{"compound": "Na₅CoO₄", "space_group": "Pmn2₁, #31", "method": "PBE+U", "calculated gap between filled and empty bands at the mesh's k-points, which can be wider than the band gap (0 if under 0.1 eV) [eV]": 1.70}
{"compound": "PbV₃O₄F₆", "space_group": "Fm3̄m, #225", "method": "PBE+U", "calculated gap between filled and empty bands at the mesh's k-points, which can be wider than the band gap (0 if under 0.1 eV) [eV]": 0.00}
{"compound": "PrMn₄Fe₃O₁₂", "space_group": "Im3̄, #204", "method": "PBE+U", "remark": "4f levels left out", "calculated gap between filled and empty bands at the mesh's k-points, which can be wider than the band gap (0 if under 0.1 eV) [eV]": 0.00}
{"compound": "AgFeSbO4", "space_group": "P4322", "method": "r²SCAN", "calculated gap between filled and empty bands at the mesh's k-points, which can be wider than the band gap (0 if under 0.1 eV) [eV]": 0.00}
{"compound": "Li₃Mn₂GaO₆", "space_group": "C2/m, #12", "method": "r²SCAN", "calculated gap between filled and empty bands at the mesh's k-points, which can be wider than the band gap (0 if under 0.1 eV) [eV]": 1.34}
{"compound": "GdAu₄C₄", "space_group": "P4₂/nnm, #134", "method": "PBE+U", "calculated gap between filled and empty bands at the mesh's k-points, which can be wider than the band gap (0 if under 0.1 eV) [eV]": 0.00}
{"compound": "Eu₂Zn₂As₃", "space_group": "C2/m, #12", "method": "PBE+U", "calculated gap between filled and empty bands at the mesh's k-points, which can be wider than the band gap (0 if under 0.1 eV) [eV]": 0.00}
{"compound": "HoCr₂Mn₄Sn₆", "space_group": "Cmm2, #35", "method": "PBE", "remark": "4f levels left out", "calculated gap between filled and empty bands at the mesh's k-points, which can be wider than the band gap (0 if under 0.1 eV) [eV]": 0.00}
{"compound": "V₂MnNi₃Ga₂", "space_group": "Pn3̄m, #224", "method": "PBE", "calculated gap between filled and empty bands at the mesh's k-points, which can be wider than the band gap (0 if under 0.1 eV) [eV]": 0.00}
{"compound": "K₂Na₆Mn₅O₁₀", "space_group": "Cm, #8", "method": "PBE+U", "calculated gap between filled and empty bands at the mesh's k-points, which can be wider than the band gap (0 if under 0.1 eV) [eV]": 0.00}
{"compound": "K₃Fe₂F₉", "space_group": "P6̄2c, #190", "method": "PBE+U", "calculated gap between filled and empty bands at the mesh's k-points, which can be wider than the band gap (0 if under 0.1 eV) [eV]": 3.93}
{"compound": "MnHgPb", "space_group": "P4̄3m, #215", "method": "PBE", "calculated gap between filled and empty bands at the mesh's k-points, which can be wider than the band gap (0 if under 0.1 eV) [eV]": 0.00}
{"compound": "Sr₃VCr₂O₉", "space_group": "P6₃/mmc, #194", "method": "r²SCAN", "calculated gap between filled and empty bands at the mesh's k-points, which can be wider than the band gap (0 if under 0.1 eV) [eV]": 0.00}
{"compound": "Sm₃Cr₅GeO₁₄", "space_group": "P3, #143", "method": "PBE+U", "remark": "4f levels left out", "calculated gap between filled and empty bands at the mesh's k-points, which can be wider than the band gap (0 if under 0.1 eV) [eV]": 1.60}
{"compound": "In₂Cr₂Ga₂O₉", "space_group": "Pbam, #55", "method": "PBE+U", "calculated gap between filled and empty bands at the mesh's k-points, which can be wider than the band gap (0 if under 0.1 eV) [eV]": 0.00}
{"compound": "Li₂MgFeF₇", "space_group": "Ima2, #46", "method": "PBE+U", "calculated gap between filled and empty bands at the mesh's k-points, which can be wider than the band gap (0 if under 0.1 eV) [eV]": 4.03}
{"compound": "Bi₂Co₂Ga₂O₉", "space_group": "Pbam, #55", "method": "PBE+U", "calculated gap between filled and empty bands at the mesh's k-points, which can be wider than the band gap (0 if under 0.1 eV) [eV]": 1.47}
{"compound": "Nb₄V₂Ge₅", "space_group": "Ibam, #72", "method": "PBE", "calculated gap between filled and empty bands at the mesh's k-points, which can be wider than the band gap (0 if under 0.1 eV) [eV]": 0.00}
{"compound": "BaCd₂V₂O₈", "space_group": "R3̄, #148", "method": "r²SCAN", "calculated gap between filled and empty bands at the mesh's k-points, which can be wider than the band gap (0 if under 0.1 eV) [eV]": 3.37}
{"compound": "AuCdVF₆", "space_group": "P3̄1c, #163", "method": "r²SCAN", "calculated gap between filled and empty bands at the mesh's k-points, which can be wider than the band gap (0 if under 0.1 eV) [eV]": 0.00}
{"compound": "ScFeAl", "space_group": "Amm2, #38", "method": "PBE", "calculated gap between filled and empty bands at the mesh's k-points, which can be wider than the band gap (0 if under 0.1 eV) [eV]": 0.00}
{"compound": "K₃Li₂VF₉", "space_group": "Amm2, #38", "method": "PBE+U", "calculated gap between filled and empty bands at the mesh's k-points, which can be wider than the band gap (0 if under 0.1 eV) [eV]": 0.00}
{"compound": "Tl₃MnF₆", "space_group": "R3̄, #148", "method": "r²SCAN", "calculated gap between filled and empty bands at the mesh's k-points, which can be wider than the band gap (0 if under 0.1 eV) [eV]": 0.17}
{"compound": "BiNiO₂F₂", "space_group": "C2/c, #15", "method": "PBE+U", "calculated gap between filled and empty bands at the mesh's k-points, which can be wider than the band gap (0 if under 0.1 eV) [eV]": 0.25}